Computed values

- Pt2RhZn (space group Cmmm, no. 65): DFT (r2SCAN) density of states within about 0.4 eV of the Fermi level 0.718 states/eV per atom
- CdI2-type zirconium ditelluride: HSE06+D3(BJ) density of states within about 0.4 eV of the Fermi level 0.166 states/eV per atom
- A15 AuTa3, La_{Ta} center, 1 in 24: hybrid DFT (HSE06) density of states within about 0.4 eV of the Fermi level 0.791 states/eV per atom
- A15 PdV3: WC density of states within about 0.4 eV of the Fermi level 1.362 states/eV per atom
- Cr2Ta (space group Fd-3m, no. 227), Mo_{Ta} center, 12.5% Mo: hybrid DFT (HSE06) density of states within about 0.4 eV of the Fermi level 0.680 states/eV per atom
- Se4TiZr (space group P2/m, no. 10), Gd_{Ti} center, 1 in 4: rVV10 density of states within about 0.4 eV of the Fermi level 0.246 states/eV per atom, spin polarisation near the Fermi level 2.62 %, net spin moment of the cell 6.909 μB, largest spin moment on one atom 6.894 μB
- IrPtSn4 (space group P4/mmm, no. 123): DFT (r2SCAN) (remark: doubtful) density of states within about 0.4 eV of the Fermi level 0.279 states/eV per atom
- HfN6Ta3 (space group P2_1/m, no. 11): hybrid DFT (HSE06) density of states within about 0.4 eV of the Fermi level 0.174 states/eV per atom